{"compound": "hexagonal InAuSr", "space_group": "P-62m, #189", "method": "r²SCAN", "unscreened plasma energy of free electrons [eV]": 4.24, "least unscreened plasma energy over polarisations [eV]": 3.93, "lowest plasmon [eV]": 11.13, "plasmonic quality −ε1/ε2 at 633 nm": 0.67, "sunlight absorbed by an opaque piece [%]": 36, "daylight through a 10 nm film [%]": 34}
{"compound": "monoclinic Ni2NbSe3", "space_group": "P21/m, #11", "method": "r2SCAN+rVV10", "electrons per atom (filled shells, Ni 3d)": 8.8, "band centre from the Fermi level (filled shells, Ni 3d) [eV]": -1.91, "electrons per atom (filled shells, Nb 4d)": 4.2, "band centre from the Fermi level (filled shells, Nb 4d) [eV]": -3.16, "electrons per atom (filled shells, Se 4p)": 4.4, "band centre from the Fermi level (filled shells, Se 4p) [eV]": -3.85}
{"compound": "YCoRuB2", "space_group": "I-4m2", "method": "r²SCAN", "elastic constant (C11) [GPa]": 316, "elastic constant (C12) [GPa]": 97.6, "elastic constant (C13) [GPa]": 57.8, "elastic constant (C33) [GPa]": 196, "elastic constant (C44) [GPa]": 55.8, "elastic constant (C66) [GPa]": 146}
{"compound": "orthorhombic C17H14O3", "space_group": "Cmc21, #36", "method": "r2SCAN+rVV10", "volume [Å³/atom]": 8.8}